Relaxed structures from a DFT study of these cases:
- Sn on Ga's site with added F near the interface of amorphous HfO2 on amorphous InGaZnO4
- Sn on Ga's site near the interface of amorphous HfO2 on amorphous InGaZnO4

They can include metastable forms and reference structures, such as a clean host or a free molecule. Learned potentials proposed many of the starting structures, and made any amorphous part.

A periodic cell (FGa19Hf40In20O160SnZn20, charge +1, net moment 1 μB), relaxed in r2SCAN:
261
Lattice="11 0 0 0 11 0 0 0 26.3517" pbc="T T T"
O 7.859 1.038 0.059
O 6.046 8.396 0.101
In 1.722 9.314 0.23
O 4.39 5.697 0.433
O 5.18 0.083 0.461
Ga 0.881 4.34 0.716
O 3.435 8.263 0.664
In 9.518 2.171 0.872
O 10.388 5.601 0.895
Zn 5.233 2.018 0.981
O 0.212 7.967 1.123
O 7.625 9.77 1.535
Zn 6.988 7.508 1.58
O 7.189 5.436 1.671
In 4.848 9.562 1.813
In 1.892 1.047 1.9
In 9.701 9.568 1.853
O 0.753 10.297 1.853
O 0.775 2.853 1.992
O 1.849 5.369 1.994
Zn 7.264 0.593 2.062
O 3.669 2.162 2.198
Ga 8.999 5.515 2.236
In 3.638 6.605 2.181
O 8.789 7.457 2.309
O 6.614 2.426 2.354
Ga 0.657 6.777 2.477
O 9.254 0.87 2.633
O 9.231 3.669 2.636
Zn 6.163 4.22 2.823
O 5.362 7.742 2.773
O 3.217 10.448 2.827
Zn 2.958 3.782 2.901
O 1.996 7.826 3.145
O 5.856 10.857 3.405
O 4.521 4.903 3.476
O 10.468 5.937 3.65
Ga 1.64 9.621 3.574
Zn 4.244 0.943 3.702
Zn 8.14 2.456 3.815
In 0.114 3.857 3.782
O 10.327 9.301 3.926
O 1.244 0.614 4.091
O 7.68 5.97 4.518
In 9.123 7.612 4.509
In 10.203 0.392 4.568
O 2.007 3.997 4.598
In 5.802 7.142 4.72
Ga 6.841 10.364 4.848
O 3.697 6.834 4.997
O 7.277 8.63 5.009
O 6.808 3.226 5.062
O 8.178 0.662 5.215
O 10.211 2.632 5.176
O 3.753 1.725 5.394
O 2.09 9.442 5.453
In 3.651 4.811 5.565
Ga 7.28 4.79 5.871
Zn 5.444 2.157 6.048
In 2.04 0.626 6.085
Ga 3.026 8.027 6.169
O 5.656 5.576 6.321
O 5.998 0.085 6.352
O 9.93 7.539 6.467
O 10.975 10.76 6.476
Zn 0.412 8.82 6.718
O 4.76 8.486 6.798
Ga 10.647 3.061 6.911
Ga 7.755 0.996 7.053
O 0.103 4.772 7.377
O 8.36 4.882 7.37
O 1.829 7.455 7.431
Ga 9.779 6.089 7.535
Ga 4.9 10.165 7.51
O 1.011 1.937 7.595
O 3.297 4.523 7.606
O 6.461 2.25 7.717
O 9.196 2.182 7.74
Zn 5.603 6.951 7.703
O 3.179 10.78 7.748
O 8.477 10.615 8.042
Zn 1.742 5.628 8.093
In 10.422 0.407 8.411
O 7.258 7.233 8.642
O 0.651 9.578 8.811
In 7.83 3.479 8.914
Zn 2.025 2.319 9.142
O 5.788 10.463 9.098
In 7.645 9.154 9.177
Ga 4.21 4.573 9.28
O 4.572 6.493 9.287
O 10.302 6.624 9.278
Ga 2.412 10.052 9.292
Zn 5.51 1.479 9.374
O 3.948 2.696 9.556
Ga 10.926 8.297 9.93
O 6.109 4.488 10.003
O 2.461 5.437 10.106
O 3.699 8.989 10.084
O 2.138 0.519 10.309
O 7.157 1.989 10.276
O 10.095 0.97 10.363
In 6.394 6.588 10.539
Ga 3.226 7.188 10.512
O 9.329 8.992 10.509
O 9.053 3.962 10.576
Ga 9.676 5.683 10.758
O 1.381 2.835 10.921
O 1.396 7.848 10.96
O 6.584 8.741 11.012
Ga 5.104 9.905 11.008
O 5.036 0.769 11.24
In 8.33 0.693 11.335
Zn 0.619 0.625 11.533
In 3.339 1.939 11.581
Ga 1.734 4.479 11.648
O 8.232 6.429 11.595
Zn 6.751 3.373 11.715
O 0.027 5.226 11.914
O 4.599 6.901 11.949
O 3.525 4.027 12.14
In 9.874 3.244 12.453
In 8.643 8.45 12.478
O 0.104 9.969 12.506
F 2.909 9.287 12.661
O 7.908 2.176 12.873
Ga 4.465 5.34 12.93
O 5.219 10.129 12.939
Sn 1.156 8.376 12.96
O 8.196 10.508 12.979
O 10.786 1.551 13.148
O 6.189 4.591 13.134
O 2.714 1.082 13.34
O 10.405 7.422 13.349
Zn 5.598 8.294 13.423
O 2.089 6.601 13.475
O 1.164 3.872 13.604
Zn 7.799 5.81 13.733
O 7.296 7.645 13.807
Zn 10.143 10.783 13.927
O 9.394 4.593 13.99
Zn 3.699 10.511 14.103
Hf 0.248 5.66 14.178
Hf 1.409 2.067 14.497
Hf 7.345 0.951 14.605
O 4.291 5.532 14.773
O 1.65 8.656 14.938
O 5.592 2.237 15.031
O 4.648 8.322 15.136
Hf 5.694 4.216 15.384
Hf 3.001 7.106 15.388
O 8.874 10.875 15.407
O 0.6 0.285 15.492
O 8.343 2.356 15.701
O 7.348 5.221 15.679
O 6.055 10.844 15.76
O 2.825 2.61 15.868
O 0.009 2.776 15.907
O 1.649 5.603 15.876
O 10.193 5.995 15.918
O 3.335 10.745 15.982
Hf 9.177 4.239 16.207
Hf 4.486 1.279 16.537
Hf 9.928 1.144 16.57
Hf 5.792 9.026 16.737
Hf 1.23 9.724 16.732
O 7.473 8.064 16.92
O 2.376 7.83 17.214
O 10.757 8.242 17.188
O 5.378 4.221 17.305
Hf 1.745 3.361 17.502
Hf 0.564 6.398 17.478
O 10.862 4.325 17.654
O 5.008 7.354 17.74
O 10.46 10.607 17.82
O 5.816 1.444 18.043
O 8.286 4.612 17.959
Hf 6.731 6.088 18.107
Hf 8.995 8.748 18.159
O 9.301 1.991 18.294
O 3.445 2.281 18.273
O 2.269 10.282 18.313
O 5.111 9.859 18.511
O 2.087 5.14 18.58
O 7.95 10.421 18.57
O 0.999 1.988 18.677
Hf 3.503 8.495 19.006
Hf 5.202 3.202 19.151
O 8.077 7.166 19.185
Hf 9.813 3.782 19.32
O 10.559 6.104 19.328
Hf 9.64 0.431 19.645
Hf 2.532 0.836 19.684
O 5.807 5.289 19.652
O 1.624 7.773 19.709
Hf 6.29 0.233 19.752
O 9.937 8.91 19.989
O 6.824 2.487 20.159
O 4.535 1.256 20.369
Hf 1.365 5.766 20.401
O 8.605 4.774 20.542
O 0.486 0.157 20.605
O 4.254 7.573 20.62
O 2.975 9.914 20.601
O 0.404 4.03 20.739
O 9.665 2.205 20.767
O 4.153 3.819 20.786
O 8.088 0.17 20.934
Hf 9.234 6.685 20.915
Hf 0.752 9.115 21.059
O 2.249 1.989 21.387
O 5.966 9.908 21.436
Hf 4.662 5.71 21.576
Hf 7.519 3.518 21.734
O 0.138 7.009 21.765
Hf 0.362 2.23 21.877
O 7.877 7.82 21.851
O 2.543 5.931 21.996
Hf 4.16 9.215 22.244
Hf 4.108 2.323 22.316
O 6.502 5.194 22.261
Hf 7.882 9.769 22.395
O 2.062 8.681 22.601
O 10.057 9.539 22.572
O 4.011 0.208 22.831
O 6.143 2.405 22.872
O 8.947 5.642 22.866
O 5.07 7.376 23.075
O 4.14 4.278 23.204
O 8.691 2.893 23.265
O 0.595 0.804 23.451
O 0.392 3.389 23.522
Hf 1.52 6.957 23.464
Hf 7.239 6.711 23.551
O 8.503 0.104 24.015
O 7.248 8.745 24.116
O 3.251 2.107 24.29
Hf 9.683 4.411 24.348
Hf 10.386 10.41 24.376
O 3.945 9.252 24.503
O 6.109 0.288 24.555
Hf 7.289 1.983 24.58
O 0.085 6.011 24.607
O 2.944 6.329 24.71
Hf 4.112 0.228 24.859
O 5.881 5.824 24.867
O 0.601 8.618 24.885
Hf 1.194 2.056 25.002
Hf 4.002 4.337 25.17
O 8.475 6.33 25.272
Hf 4.574 7.41 25.303
O 8.245 3.58 25.632
O 5.57 3.048 25.712
Hf 7.261 10.013 25.785
O 10.779 0.804 25.92
O 10.748 3.345 25.927
Hf 10.145 7.263 25.874
O 9.293 9.243 25.91
O 2.263 3.678 26.009
O 2.372 0.38 26.11
Zn 6.875 4.845 26.217

A periodic cell (FGa19Hf40In20O160SnZn20, charge +2), relaxed in r2SCAN:
261
Lattice="11 0 0 0 11 0 0 0 26.3517" pbc="T T T"
O 7.879 1.019 0.028
O 6.057 8.388 0.068
In 1.721 9.317 0.211
O 4.369 5.704 0.432
O 5.179 0.08 0.457
Ga 0.869 4.341 0.713
O 3.432 8.267 0.664
In 9.516 2.166 0.872
O 10.377 5.6 0.873
Zn 5.229 2.019 0.98
O 0.214 7.969 1.102
O 7.622 9.763 1.513
Zn 6.989 7.509 1.565
O 7.185 5.434 1.665
In 4.84 9.563 1.81
In 9.699 9.576 1.833
O 0.75 10.298 1.833
In 1.891 1.043 1.899
Zn 7.258 0.585 2.035
O 0.77 2.847 1.98
O 1.838 5.368 1.986
O 3.668 2.153 2.186
Ga 8.994 5.515 2.223
In 3.631 6.602 2.199
O 6.636 2.422 2.321
O 8.797 7.462 2.276
Ga 0.649 6.779 2.458
O 9.254 0.855 2.612
O 9.232 3.666 2.625
Zn 6.176 4.209 2.832
O 5.366 7.743 2.755
O 3.21 10.44 2.829
Zn 2.943 3.772 2.876
O 1.986 7.823 3.133
O 4.514 4.878 3.445
O 5.856 10.859 3.383
O 10.46 5.94 3.631
Ga 1.62 9.614 3.558
Zn 4.243 0.938 3.692
Zn 8.138 2.451 3.798
In 0.113 3.862 3.769
O 10.341 9.304 3.906
O 1.243 0.615 4.072
In 10.203 0.4 4.544
O 7.685 5.988 4.489
In 9.13 7.618 4.483
O 2.003 3.988 4.581
In 5.806 7.168 4.709
Ga 6.853 10.377 4.819
O 3.693 6.811 4.945
O 6.797 3.25 5.018
O 7.295 8.646 4.988
O 8.183 0.678 5.196
O 10.224 2.627 5.163
O 3.756 1.734 5.374
O 2.062 9.423 5.44
In 3.673 4.786 5.52
Ga 7.29 4.804 5.839
Zn 5.442 2.175 6.035
In 2.034 0.644 6.055
Ga 3.014 7.998 6.119
O 6.003 0.098 6.315
O 5.664 5.586 6.286
O 9.937 7.547 6.444
O 10.967 10.773 6.449
O 4.765 8.48 6.707
Zn 0.416 8.823 6.67
Ga 10.666 3.054 6.895
Ga 7.752 1.014 7.032
O 8.361 4.914 7.346
O 0.113 4.767 7.353
O 1.846 7.424 7.411
Ga 4.888 10.158 7.424
O 3.31 4.427 7.55
Ga 9.806 6.09 7.502
O 1.025 1.933 7.603
O 9.202 2.198 7.721
O 6.467 2.261 7.686
Zn 5.611 6.964 7.659
O 3.172 10.773 7.687
Zn 1.781 5.578 8.018
O 8.455 10.655 8.073
In 10.424 0.418 8.375
O 7.216 7.263 8.671
O 0.635 9.57 8.761
In 7.82 3.494 8.868
O 5.748 10.408 9.034
Zn 2.087 2.273 9.139
Ga 4.24 4.525 9.207
O 4.532 6.438 9.16
In 7.621 9.175 9.181
Ga 2.396 10.03 9.211
O 10.294 6.636 9.258
Zn 5.509 1.415 9.402
O 3.978 2.676 9.591
Ga 10.924 8.302 9.888
O 6.122 4.51 9.96
O 3.64 8.909 9.984
O 2.434 5.356 10.059
O 2.221 0.473 10.287
O 10.128 0.993 10.324
O 7.143 2.021 10.253
Ga 3.209 7.092 10.404
In 6.338 6.607 10.537
O 9.341 9.015 10.494
O 9.028 3.982 10.569
Ga 9.666 5.698 10.735
O 1.396 2.747 10.947
O 1.417 7.879 10.938
Ga 5.019 9.845 10.859
O 6.537 8.789 11.06
In 8.339 0.716 11.232
O 5.079 0.597 11.355
Zn 0.67 0.769 11.481
In 3.444 1.847 11.605
Zn 6.774 3.438 11.644
Ga 1.742 4.413 11.613
O 8.221 6.451 11.576
O 4.528 6.748 11.774
O 0.05 5.251 11.879
O 3.497 3.94 12.205
In 9.875 3.297 12.436
In 8.61 8.46 12.419
O 0.293 10.085 12.483
F 4.152 9.315 12.703
O 7.931 2.215 12.825
Ga 4.47 5.305 12.877
Sn 1.179 8.41 12.895
O 8.235 10.535 12.87
O 6.2 4.589 13.111
O 10.768 1.607 13.152
O 2.679 1.032 13.368
O 10.443 7.52 13.359
O 2.106 6.699 13.457
O 1.147 3.911 13.611
Zn 7.763 5.839 13.712
O 7.324 7.695 13.799
Zn 5.765 8.648 13.85
Zn 10.136 10.812 13.839
O 9.401 4.655 13.963
Hf 0.262 5.71 14.156
Zn 3.44 10.486 14.293
O 5.667 10.688 14.364
Hf 7.346 1.094 14.457
Hf 1.379 2.105 14.488
O 4.324 5.614 14.72
O 2.025 8.954 14.7
O 5.59 2.288 15.059
Hf 3.086 7.191 15.333
O 8.796 10.944 15.288
Hf 5.685 4.265 15.389
O 0.548 0.299 15.471
O 4.758 8.364 15.467
O 8.337 2.426 15.662
O 7.357 5.217 15.653
O 1.67 5.736 15.813
O 5.99 10.858 15.812
O 2.783 2.707 15.876
O 10.998 2.784 15.92
O 10.216 6.012 15.904
Hf 9.184 4.276 16.177
O 3.231 10.897 16.172
Hf 9.854 1.157 16.509
Hf 4.4 1.423 16.587
Hf 1.251 9.781 16.733
O 7.523 7.778 16.929
O 2.398 7.907 17.142
O 10.794 8.264 17.09
Hf 5.964 9.011 17.1
O 5.358 4.237 17.313
Hf 1.691 3.348 17.536
Hf 0.596 6.428 17.456
O 10.85 4.344 17.663
O 10.306 10.59 17.738
O 8.289 4.575 17.949
O 5.801 1.461 18.025
O 5.105 7.419 18.006
Hf 9.001 8.666 18.124
Hf 6.793 6.052 18.153
O 9.247 1.924 18.282
O 3.407 2.306 18.302
O 7.514 10.059 18.256
O 2.068 10.272 18.412
O 2.079 5.154 18.554
O 4.911 9.959 18.619
O 0.935 1.961 18.703
Hf 3.473 8.497 19.065
Hf 5.204 3.229 19.192
Hf 9.785 3.697 19.292
O 10.555 6.183 19.304
O 8.107 7.149 19.258
Hf 9.817 0.39 19.636
Hf 6.253 0.236 19.724
Hf 2.538 0.827 19.736
O 5.821 5.254 19.696
O 1.617 7.762 19.695
O 9.98 9.108 19.88
O 6.816 2.484 20.183
O 4.533 1.272 20.383
Hf 1.343 5.765 20.384
O 8.605 4.712 20.513
O 2.956 9.917 20.635
O 8.125 0.033 20.672
O 0.563 0.187 20.67
O 0.36 4.045 20.708
O 4.227 7.591 20.685
O 9.698 2.144 20.762
O 4.131 3.831 20.799
Hf 9.234 6.592 20.949
Hf 0.769 9.117 21.071
O 2.253 2.032 21.387
O 5.98 9.947 21.455
Hf 4.641 5.715 21.599
O 0.124 7.029 21.749
Hf 7.491 3.546 21.762
O 7.932 7.815 21.85
Hf 0.366 2.254 21.898
O 2.511 5.916 21.987
Hf 4.104 2.336 22.338
O 6.489 5.221 22.273
Hf 4.166 9.22 22.282
Hf 7.904 9.771 22.33
O 10.094 9.567 22.517
O 2.072 8.668 22.606
O 4 0.221 22.839
O 8.923 5.597 22.849
O 6.135 2.414 22.88
O 5.081 7.392 23.102
O 4.138 4.293 23.212
O 8.691 2.894 23.256
O 0.605 0.822 23.449
O 0.395 3.412 23.529
Hf 1.512 6.949 23.467
Hf 7.228 6.732 23.565
O 8.508 0.123 23.932
O 7.271 8.773 24.067
O 3.256 2.122 24.3
Hf 9.676 4.407 24.362
Hf 10.379 10.423 24.353
O 3.94 9.262 24.511
O 6.108 0.293 24.552
Hf 7.295 1.976 24.577
O 0.065 6.016 24.591
O 2.932 6.327 24.702
Hf 4.113 0.239 24.87
O 5.878 5.826 24.878
O 0.592 8.621 24.866
Hf 1.194 2.054 25.012
Hf 3.995 4.337 25.182
O 8.47 6.338 25.249
Hf 4.561 7.404 25.321
O 8.238 3.577 25.632
O 5.567 3.052 25.715
Hf 7.256 10.005 25.762
O 10.773 0.793 25.901
O 10.74 3.333 25.925
Hf 10.137 7.275 25.863
O 9.286 9.254 25.876
O 2.253 3.683 26.009
O 2.368 0.39 26.105
Zn 6.856 4.825 26.224

A periodic cell (FGa19Hf40In20O160SnZn20), relaxed in r2SCAN:
261
Lattice="11 0 0 0 11 0 0 0 26.3517" pbc="T T T"
O 7.891 1.027 0.034
O 6.073 8.391 0.079
In 1.74 9.322 0.219
O 4.385 5.713 0.444
O 5.194 0.086 0.457
Ga 0.885 4.354 0.72
O 3.448 8.27 0.678
In 9.522 2.179 0.881
O 10.389 5.609 0.883
Zn 5.252 2.025 0.996
O 0.227 7.979 1.109
O 7.636 9.774 1.521
Zn 7.006 7.515 1.581
O 7.197 5.436 1.695
In 4.856 9.572 1.813
In 9.715 9.593 1.843
O 0.767 10.307 1.834
In 1.901 1.053 1.909
Zn 7.285 0.599 2.041
O 0.799 2.868 1.994
O 1.857 5.389 1.98
O 3.685 2.155 2.191
Ga 9.01 5.526 2.236
In 3.658 6.607 2.228
O 6.677 2.436 2.312
O 8.816 7.474 2.285
Ga 0.667 6.79 2.462
O 9.287 0.85 2.612
O 9.253 3.673 2.635
O 5.391 7.76 2.769
O 3.222 10.449 2.825
Zn 2.955 3.773 2.88
Zn 6.212 4.204 2.904
O 1.994 7.84 3.137
O 4.52 4.874 3.444
O 5.864 10.878 3.364
O 10.478 5.95 3.636
Ga 1.631 9.63 3.57
Zn 4.241 0.936 3.711
Zn 8.177 2.456 3.834
In 0.126 3.871 3.789
O 10.371 9.316 3.91
O 1.259 0.635 4.083
O 7.708 6.019 4.515
In 9.164 7.633 4.503
In 10.226 0.403 4.577
O 2.015 4.021 4.575
In 5.835 7.222 4.742
Ga 6.877 10.414 4.797
O 3.717 6.843 4.908
O 6.778 3.307 4.972
O 7.338 8.689 4.96
O 8.199 0.719 5.187
O 10.205 2.646 5.169
O 3.752 1.755 5.376
O 2.114 9.458 5.43
In 3.682 4.827 5.521
Ga 7.293 4.827 5.857
Zn 5.454 2.186 6.024
In 2.06 0.635 6.093
Ga 3.045 8.022 6.101
O 5.992 0.135 6.253
O 5.676 5.628 6.289
O 9.96 7.549 6.459
O 0.011 10.769 6.468
O 4.808 8.489 6.672
Zn 0.449 8.828 6.74
Ga 10.637 3.063 6.916
Ga 7.759 0.989 7.063
O 0.11 4.78 7.339
O 8.367 4.894 7.355
O 1.864 7.44 7.367
Ga 4.939 10.165 7.427
O 3.318 4.527 7.536
Ga 9.791 6.097 7.525
O 1.014 1.949 7.584
O 6.488 2.279 7.658
Zn 5.633 6.989 7.69
O 3.213 10.756 7.723
O 9.204 2.184 7.752
Zn 1.762 5.618 8.045
O 8.536 10.583 7.966
In 10.446 0.402 8.419
O 7.256 7.267 8.665
O 0.704 9.568 8.788
In 7.801 3.491 8.909
O 5.894 10.469 8.923
Zn 2.021 2.343 9.136
Ga 4.218 4.584 9.226
O 4.546 6.505 9.196
In 7.607 9.211 9.182
O 10.326 6.619 9.264
Ga 2.487 10.063 9.31
Zn 5.458 1.407 9.35
O 3.919 2.742 9.53
Ga 10.947 8.302 9.904
O 6.106 4.53 9.979
O 2.449 5.428 10.045
O 3.757 9.006 10.129
O 2.071 0.538 10.259
O 7.102 2.016 10.262
O 10.043 0.95 10.366
O 9.082 3.958 10.541
In 6.353 6.642 10.548
Ga 3.239 7.187 10.457
O 9.345 8.982 10.474
Ga 9.682 5.683 10.742
O 1.333 2.826 10.924
O 1.42 7.856 10.936
O 4.9 0.686 11.109
O 6.584 8.806 11.053
In 8.251 0.701 11.31
Ga 5.056 9.879 11.343
Zn 0.587 0.641 11.521
In 3.333 1.919 11.556
Ga 1.734 4.48 11.585
O 8.225 6.415 11.573
Zn 6.676 3.366 11.694
O 4.557 6.826 11.834
O 0.044 5.235 11.902
O 3.481 4.011 12.159
In 9.854 3.231 12.418
In 8.663 8.431 12.423
O 0.153 9.981 12.51
F 2.995 9.315 12.649
O 7.837 2.156 12.871
Ga 4.428 5.356 12.908
Sn 1.212 8.386 12.932
O 8.21 10.49 12.942
O 6.15 4.574 13.126
O 10.744 1.548 13.157
O 5.322 10.173 13.212
O 2.675 1.093 13.343
O 10.459 7.436 13.332
O 2.129 6.618 13.462
O 1.139 3.86 13.636
Zn 7.788 5.76 13.685
O 7.448 7.615 13.852
Zn 10.088 10.765 13.888
O 9.405 4.579 13.962
Zn 5.899 8.557 13.976
Hf 0.274 5.665 14.154
Zn 3.672 10.556 14.158
Hf 1.365 2.061 14.499
Hf 7.243 0.904 14.57
O 4.309 5.558 14.762
O 1.74 8.701 14.91
O 5.517 2.217 15.065
Hf 5.671 4.205 15.381
Hf 3.057 7.151 15.388
O 8.769 10.829 15.37
O 0.507 0.259 15.491
O 4.748 8.293 15.492
O 7.355 5.143 15.633
O 8.275 2.32 15.674
O 2.768 2.594 15.908
O 10.938 2.741 15.924
O 1.675 5.65 15.854
O 10.209 5.949 15.908
O 5.996 10.842 15.86
O 3.201 10.79 16.022
Hf 9.171 4.21 16.166
Hf 9.819 1.109 16.524
Hf 4.454 1.245 16.586
Hf 1.245 9.729 16.699
O 7.521 7.817 16.929
O 10.782 8.218 17.146
Hf 5.987 9.118 17.066
O 2.414 7.814 17.237
O 5.381 4.302 17.326
Hf 0.586 6.377 17.448
Hf 1.715 3.305 17.542
O 10.866 4.301 17.678
O 10.293 10.56 17.78
O 8.298 4.573 17.949
O 5.84 1.516 18.061
Hf 6.763 6.082 18.128
O 5.139 7.489 18.056
Hf 8.999 8.659 18.138
O 9.251 1.911 18.303
O 3.432 2.266 18.312
O 7.524 10.068 18.331
O 2.129 10.259 18.375
O 2.095 5.108 18.583
O 4.883 10.051 18.572
O 0.953 1.931 18.722
Hf 3.493 8.507 19.046
Hf 5.208 3.243 19.168
Hf 9.784 3.698 19.292
O 10.577 6.154 19.326
O 8.123 7.131 19.252
Hf 6.271 0.273 19.728
Hf 9.82 0.379 19.654
Hf 2.556 0.806 19.723
O 5.824 5.284 19.705
O 1.646 7.759 19.748
O 9.974 9.07 19.927
O 6.82 2.509 20.201
O 4.548 1.274 20.41
Hf 1.361 5.75 20.384
O 8.622 4.72 20.533
O 2.965 9.917 20.648
O 8.133 0.059 20.715
O 0.571 0.169 20.676
O 0.37 4.037 20.732
O 4.243 7.608 20.704
O 9.712 2.142 20.773
O 4.143 3.838 20.799
Hf 9.247 6.605 20.944
Hf 0.786 9.103 21.08
O 2.266 2.021 21.39
O 5.99 9.946 21.464
Hf 4.657 5.725 21.586
Hf 7.498 3.56 21.771
O 0.132 7.023 21.772
Hf 0.383 2.255 21.893
O 7.933 7.815 21.858
O 2.527 5.913 21.996
Hf 4.113 2.337 22.329
O 6.497 5.231 22.284
Hf 4.181 9.219 22.278
Hf 7.912 9.772 22.337
O 10.095 9.563 22.546
O 2.084 8.668 22.629
O 4.01 0.222 22.848
O 6.145 2.421 22.894
O 8.931 5.606 22.866
O 5.096 7.397 23.12
O 4.151 4.294 23.216
O 8.7 2.901 23.267
O 0.617 0.823 23.461
O 0.4 3.409 23.538
Hf 1.525 6.944 23.465
Hf 7.238 6.737 23.575
O 8.517 0.131 23.947
O 7.284 8.778 24.081
O 3.264 2.128 24.304
Hf 9.685 4.415 24.368
Hf 10.389 10.428 24.362
O 3.952 9.266 24.529
O 6.12 0.298 24.556
Hf 7.307 1.983 24.58
O 0.079 6.019 24.606
O 2.946 6.327 24.711
Hf 4.123 0.245 24.872
O 5.893 5.824 24.892
O 0.603 8.629 24.88
Hf 1.203 2.061 25.017
Hf 4.008 4.341 25.182
O 8.481 6.352 25.264
Hf 4.573 7.406 25.332
O 8.246 3.588 25.642
O 5.578 3.057 25.726
Hf 7.266 10.014 25.77
O 10.782 0.808 25.913
O 10.752 3.345 25.938
Hf 10.15 7.283 25.872
O 9.298 9.263 25.889
O 2.265 3.692 26.012
O 2.38 0.397 26.111
Zn 6.854 4.823 26.256
